{"compound": "ZrMoSi", "space_group": "#189", "method": "r²SCAN", "remark": "doubtful", "basal-plane ρ_e-ph at 300 K [uOhm cm]": 196.6, "c-axis electron-phonon resistivity at 300 K [uOhm cm]": 89.10, "electron-phonon interaction constant lambda": 1.097, "mean free path of electrons at 300 K [nm]": 1.321}
{"compound": "Mg₂CdZn₃S₆", "space_group": "#156", "method": "r²SCAN", "E_f [eV atom⁻¹]": -1.01}
{"compound": "RuCuAl₄", "space_group": "#156", "method": "HSE06", "average DOS within approximately ±0.2 eV of the Fermi level [states/eV per atom]": 0.450}
{"compound": "Ta₄NiIr₇", "space_group": "#12", "system": "(001) plane strained biaxially by +2%", "method": "OFR2", "average DOS within approximately ±0.4 eV of the Fermi level [states/eV per atom]": 0.594}
{"compound": "Zr₂AuZn", "space_group": "#139", "method": "LDA", "E_f [eV atom⁻¹]": -0.45}
{"compound": "Li₂ClI", "space_group": "#122", "system": "(001) plane strained biaxially by -1.5%", "method": "r²SCAN", "out-of-plane strain normal to (001) [%]": 1.894}
{"compound": "CaCrOSe", "space_group": "#31", "system": "constrained to the CaCrOS lattice", "method": "PBEsol", "net spin moment [μB per atom]": 0.00}
{"compound": "Ag2CdGeS2Te2", "space_group": "C2", "method": "r²SCAN", "E_f [eV atom⁻¹]": -0.32}